Task: estimate the r2SCAN+rVV10 result for NaBaBSe3 (C2/m, No. 12).
Answer: computed energy band gap 2.07 eV

Task: estimate the r2SCAN result for Ir-193 Moessbauer spectrometry of Pu2Ir3Al (R-3m, No. 166).
Answer: isomer shift at Ir nuclei with respect to a metallic Ir absorber 0.80 mm/s

Task: estimate the r2SCAN+U+rVV10 result for CsNaCoBr4 (P2_1/m, No. 11).
Answer: electron effective mass along c 16 m_e

Q: What does r2SCAN+U give for AgMnF5 (P-1, No. 2)?
A: The bare plasma frequency ω_pl is 1.28 eV, the root-mean-square Fermi velocity is 2.08 ×10⁵ m/s, the ρ_0 × λ is 65.8 ×10⁻¹⁶ Ω m², the smallest intraband plasma frequency is 0.63 eV, the maximum plasma frequency is 1.96 eV and the resistivity–mean free path product along the best axis is 30.0 ×10⁻¹⁶ Ω m².